Compound, System, Method, Remark, Result
Cu at the Σ13 (31-40)[0001] symmetric tilt grain boundary in hcp Ru, one solute atom per 0.83 nm², RPBE, only its sign in r2SCAN was checked against measurements; the host has moments that may be an artifact, Rice-Wang change in the work of separation per solute atom (negative if embrittling) (solute at its most stable site on either fracture surface) -0.86 eV
Ru at the Σ9 (111)/(-1-15)[1-10] asymmetric tilt grain boundary in fcc Cu, one solute atom per 1.00 nm², RPBE, only its sign in r2SCAN was checked against measurements, Rice-Wang change in the work of separation per solute atom (negative if embrittling) (solute at its most stable site on either fracture surface) 0.04 eV
Cu substituting for Ni at the (011) twin boundary in MnP-type NiSi, one solute atom per 0.66 nm², RPBE, not checked against measurements, Rice-Wang change in the work of separation per solute atom (negative if embrittling) (solute at its most stable site on either fracture surface) -0.15 eV
Cl substituting for Al at the Al3Sc(111)/Ti-terminated TiN(111) coincidence interface, "one solute per 0.87 nm² of interface, lattice-matched at 1:4 surface cells with a 0° twist, mismatch strain of -3.4% and -3.4% taken up by TiN", DFT (PBEsol), "the same calculation in r2SCAN missed its lab check; an idealized interface, with no sites tried inside the TiN; the conductor would break within itself first", Rice-Wang change in the work of separation per solute atom (negative if embrittling) (solute on the Al3Sc fracture surface) -2.29 eV